Computed values

Calculations on Cd4SrGe3 in P4/mmm, No. 123 with MACE-MPA-0 (machine-learned potential) (remark: without LO-TO splitting) yield a top optical phonon of 209 cm-1.